First-principles data

crystal; space group; observed; functional; B_0 [GPa]
Y3ScCu4Ge2Si2; Cmc21; -; r2SCAN+rVV10; 95
B-vanadia; C2/c; V2O5 (Pmmn): bulk modulus = 50 GPa; r2SCAN+U; 135